Simulation summary

the contact between hcp Ru(0001) (bottom) and fcc Ir(111) (top) (bottom → top, ε_max = 0.3%, close-packed rows ∥) was studied in r²SCAN (remark: an idealized interface), where its net Bader charge per unit area of the lower Ru equals 1.9 e/nm² and its σ_Bader(Ir, top) equals -1.9 e/nm².